Simulation summary

the gas-phase dissociative ionization e⁻ + InCl2(NMe3) → InCl(NMe3)⁺ + Cl + 2 e⁻ was studied in PBE0-D3(BJ)//ωB97X-D3(BJ) (remark: not checked against measurements), where its thermochemical threshold at 0 K equals 10.11 eV.

Within RPBE//r²SCAN+rVV10, the etch step *TiF2 + *O + HF(g) + HF(g) → *TiF2-F + *O-H + HF(g) (HF splitting its H-F bond over TiF2 and O, with a second HF as the proton's relay) on fluorinated anatase TiO2(101), with 5.2 terminal F and 5.2 bridging F per nm² (periodic slab with a lateral area of 1.16 nm²) (remark: not checked against measurements) is found to have an energy of co-adsorption of both molecules prior to reaction (exothermic negative) of -0.10 eV, an overall reaction energy (isolated reactants to isolated products) of 1.00 eV, a final-state energy relative to the separated reactants (products still adsorbed) of 1.07 eV and an energy required to desorb the volatile reaction product of -0.07 eV.

Within scalar-relativistic r²SCAN, a pair of neutral B and Sn atoms in vacuum (lowest-energy electronic solution found, vs. two non-interacting atoms) (remark: not checked against measurements) is found to have a V(r = 0.4 Å) of 993.3 eV, a V(r = 0.45 Å) of 736.5 eV, a V(r = 0.5 Å) of 556.3 eV, a V(r = 0.6 Å) of 320.3 eV, a V(r = 0.7 Å) of 187.9 eV and a V(r = 0.8 Å) of 114.2 eV.

The reaction MoOF4 → MoF4* + O* at a full inhibitor layer of butanethiol (bound by BuSH → C4H9S* + ½ H2; 5.9 per nm²), less one molecule per cell, on bare Mo(110) (1.54 nm² cell, gas at 10 Pa) was studied in transition-state theory on optB88-vdW//r²SCAN+rVV10 (remark: not checked against measurements; from a constrained structure, not a true saddle; the adsorbed precursor is ionized, so this holds only at about one per cell; the inhibitors move aside, over an unknown barrier; the rate leaves out the wait in a deeper state, so may be far too fast; the top may be a constrained point on the way into the layer; with estimated vibrations), where its log10 of the net rate per site in s⁻¹ at 250 °C, ignoring competing reactions equals 4.2, its log10 of the net rate per site in s⁻¹ at 400 °C, ignoring competing reactions equals 4.2 and its log10 of the net rate per site in s⁻¹ at 550 °C, ignoring competing reactions equals 4.1.

pyrrole adsorbed on bare θ-TaN(0001), ending in Ta (adsorbed as the whole molecule, 1.12 per square nanometre) was studied in vdW-DF2 (remark: the same calculation in r2SCAN+rVV10 missed its lab check; the surface is metastable, as it has a lower form), where its Ead (negative values indicate attraction to the surface) equals -1.69 eV.

Within rev-vdW-DF2, a 3-atom Mo cluster on CH₃-terminated Si(111), with one CH₃ per top-layer Si atom (most favorable adsorption geometry found, cluster unreacted with the surface) (remark: the same calculation in r2SCAN+rVV10 missed its lab check; an atom lies within the surface; includes the cost of raising sunken adatoms to the surface; rests on an intact structure that is metastable against reacting with the surface) is found to have an energy per atom to break the cluster up completely into isolated adatoms on the surface of 0.04 eV and a detachment energy of one atom to an isolated adatom of 0.38 eV.

Within r²SCAN+rVV10, antipolar orthorhombic (Pbca) ZrO2 with Ga on 6.25% of the cation sites, Sc on 6.25% of the cation sites and compensating vacancies on 3.12% of the O sites (stress-free, one quasi-random Zr28Ga2Sc2O62 cell) (remark: not checked against measurements) is found to have a pseudocubic short-axis length of 5.040 Å, a pseudocubic lattice parameter bpc, with apc ≤ bpc ≤ cpc of 5.075 Å and a longest pseudocubic lattice constant of 5.212 Å.

Within HSE06-D3//r²SCAN+rVV10, Hf(OiPr)4 adsorbed on amorphous SiO2 with 4.1 F per nm² (adsorbed as the whole molecule, 0.69 per square nanometre) (remark: not checked against measurements; one small patch, and a learned potential made the glass; counts from the monomer, though the vapour can be largely dimers; the surface is metastable, as it has a lower form) is found to have an Ead (negative values indicate attraction to the surface) of -1.38 eV.

Within PBEsol on r²SCAN+rVV10 geometries, a (21-30) 180° domain wall decorated with an aluminum vacancy in wurtzite AlN (IDB* inversion domain boundary, kinks every 2½ unit cells, wall step by motion of these kinks, defect charge -3, 1 defect per 82 Å² of wall) (remark: not checked against measurements) is found to have a domain-wall motion barrier without the defect, for the same wall area of 0.940 eV.

the Σ59 (553)[1-10] symmetric tilt grain boundary in fcc Cu was studied in PBEsol + Landauer transport (remark: the same calculation in r2SCAN missed its lab check), where its area-normalized resistance equals 0.210 fΩ m², its ⟨R⟩, average electron reflection probability equals 19.2 % and its Landauer G/A equals 0.9139 ×10¹⁵ S/m².

a pair of neutral Ne and Lu atoms in vacuum (lowest-energy state found, ratio of the interatomic potential to the unscreened nuclear repulsion) was studied in scalar-relativistic r²SCAN (remark: not checked against measurements), where its screening function of the repulsive pair potential at 0.25 Å equals 0.166, its screening function of the repulsive pair potential at 0.3 Å equals 0.129, its screening function of the repulsive pair potential at 0.35 Å equals 0.0997, its screening function of the repulsive pair potential at 0.4 Å equals 0.0782, its screening function of the repulsive pair potential at 0.45 Å equals 0.0625 and its screening function of the repulsive pair potential at 0.5 Å equals 0.0505.

Within ωB97X-D3(BJ), the gas-phase ligand-exchange reaction TaCl₅ + SiH(CH₃)₃ → TaHCl₄ + SiCl(CH₃)₃ is found to have a change in entropy from reactants to products at 298 K and 1 bar of 13.6 J/(mol K) and a ZPE correction to ΔH_rxn of -0.1 kJ mol⁻¹.

Within r²SCAN+rVV10, perovskite-phase LaLuO₃ (orthorhombic Pnma, fully relaxed, pseudocubic setting with a ≤ b ≤ c) (remark: this method missed its lab check) is found to have an ω_soft (E ∥ a) of 91 cm-1, a soft-mode frequency ωs in the b direction of 130 cm-1, a soft phonon frequency for polarization along c of 130 cm-1, a fraction of the a-axis ionic permittivity due to the soft mode of 0.36, a fraction of the b-axis ionic permittivity due to the soft mode of 0.20 and a soft-mode fraction of the ionic dielectric constant along c of 0.20.

Within HSE06 (partly with r²SCAN force constants) + T-matrix and Boltzmann transport, an interstitial copper atom in zincblende GeSi (F-43m, No. 216) (ordered structure, +1 charge state, defect concentration 1×10²⁰ cm⁻³, electron-phonon scattering neglected) (remark: the same calculation in r2SCAN missed its lab check on dopants that give free carriers; the real, disordered material conducts heat much less well) is found to have a mode-averaged phonon-defect scattering rate at 0.5 THz with only the interatomic force constants (IFCs) perturbed of 0.0024 ns⁻¹, a mode-averaged phonon-defect scattering rate at 1 THz with only the interatomic force constants (IFCs) perturbed of 0.044 ns⁻¹, a mode-averaged phonon-defect scattering rate at 1.5 THz with only the interatomic force constants (IFCs) perturbed of 0.31 ns⁻¹, a mode-averaged phonon-defect scattering rate at 2 THz with only the interatomic force constants (IFCs) perturbed of 2.4 ns⁻¹, a mode-averaged phonon-defect scattering rate at 3 THz with only the interatomic force constants (IFCs) perturbed of 25 ns⁻¹ and a mode-averaged phonon-defect scattering rate at 4 THz with only the interatomic force constants (IFCs) perturbed of 11 ns⁻¹.

the product complex of the gas-phase ligand exchange Ta((CH3)3CN)(N(CH3)2)3 + AlH3 → TaH((CH3)3CN)(N(CH3)2)2 + AlH2(N(CH3)2) (S = 0) was studied in r²SCAN-D4//ωB97X-D3(BJ) (remark: not checked against measurements), where its H(298 K) − ΣH(free reactants, 298 K) equals -181.7 kJ mol⁻¹.

Within r²SCAN+rVV10, a free-standing (001) film of 6 cation layers cut from tetragonal (P42/nmc) HfO2 (indexed on a 3.6 × 3.6 × 5.2 Å cell, with 2 HCl taken up on each face per 25 Å² cell) (remark: not checked against measurements) is found to have a cation interlayer relaxation Δd_1,2 vs. bulk (counted from the surface inward, top and bottom averaged) of -1.3 %, a cation interlayer relaxation Δd_2,3 vs. bulk (counted from the surface inward, top and bottom averaged) of 0.1 % and a cation interlayer relaxation Δd_3,4 vs. bulk (counted from the surface inward, top and bottom averaged) of 0.0 %.

Within harmonic transition-state theory on rev-vdW-DF2, decomposition of adsorbed RuCl₂(CO)₂ to adsorbed RuCl₂(CO) and adsorbed CO on Ru(0001) with 9.8 preadsorbed O atoms per nm² (simulation cell of 1.02 nm² in the surface plane) (remark: this method missed its lab check on clean surfaces' barriers; the barrier may be too high, as the path starts above the reactants' lowest state) is found to have a log10 kf(200 °C) in s⁻¹ of 2.7, a log10 kf(300 °C) in s⁻¹ of 4.5 and a log10 kf(400 °C) in s⁻¹ of 5.8.

Substitutional nickel on the nitrogen site in cubic zirconium mononitride (ZrN) (Fm-3m, No. 225) was studied in r2SCAN, where its QTAIM atomic charge q(Ni) equals -1.82 e, its atomic magnetic moment of nickel equals 0.0 μ_B, its relaxation volume equals 9.9 Å³ and its minimum Ni-Zr distance equals 2.39 Å.

Within PBEsol on r²SCAN geometries, an extra Ir atom in amorphous Ti37Al27C36 (relaxed from the largest voids, mean over sites) (remark: not checked against measurements; a learned potential made the glass) is found to have a formation energy with μ_Ir = E(bulk Ir) of -1.42 eV.

gaseous ZrCp2Cl (name: chlorobis(cyclopentadienyl)zirconium) was studied in ωB97M-V//ωB97X-D3(BJ) (remark: not checked against measurements), where its ionisation energy (vertical) equals 6.11 eV, its adiabatic ionization potential equals 6.11 eV and its E(neutral) − E(anion) with both at the neutral equilibrium geometry equals 0.29 eV.

the reaction SiOH* → OH* + Si* on Si-terminated tetragonal WSi2(112) was studied in rev-vdW-DF2 (remark: not checked against measurements), where its ΔEr (each adsorbed species calculated separately) equals -0.59 eV.

Within LAK on r²SCAN geometries, an In atom (bonded to 6 O; 3.73 Å from the defect) at an O vacancy (charge 0; the missing O was bonded to 4 In; nearest metals In at 1.8 Å, In at 2.2 Å, In at 2.3 Å, In at 2.5 Å and In at 3.7 Å) in amorphous In-Ga-Zn oxide (In:Ga:Zn = 5:1:3) (remark: such values missed their lab check, which had only other elements; a learned potential made the glass; the sign means little, as η is near 1) is found to have a ¹¹⁵In C_Q of -70 MHz.

Within BEEF-vdW on rescaled rev-vdW-DF2 geometries, substitutional Ag at the Al site 2.1 Å below the Al/Ni-terminated NiAl(110) surface (remark: the same calculation in rev-vdW-DF2 missed its lab check on pure metals) is found to have a substitution energy of Ag for Al relative to bulk Ag and bulk Al of 2.02 eV and a segregation energy E_seg with respect to the same type of site at a depth of 4.2 Å (negative if this site is favoured) of 0.22 eV.

A Zn atom (bonded to 3 O; to 4 O without the defect; 2.18 Å from the defect) at an O vacancy (charge 0; the missing O was bonded to 1 In, 1 Ga and 2 Zn; nearest metals In at 1.5 Å, Ga at 1.8 Å, Zn at 2.2 Å, Zn at 2.7 Å and Ga at 3.5 Å) in amorphous InGaZnO4 (cooled at 3 K/ps) was studied in r2SCAN (remark: such values missed their lab check; a learned potential made the glass; includes a lasting rearrangement of the glass), where its zinc-67 quadrupolar coupling C_Q equals -35.1 MHz and its quadrupole asymmetry parameter η equals 0.88.